compound, space group, case, theory, average volume per atom [A^3/atom]
Ag2GeMgSe4, I-4, uniaxially strained by +1.6% along [100], r2SCAN, 25.9
CsK2Cu3As2, R-3m, at 8 GPa, PBEsol+D3, 20.1
HfVWSi6, Fmm2, -, LDA, 13.7
VP2 (vanadium diphosphide), P6/mmm, -, HSE12s, 12.7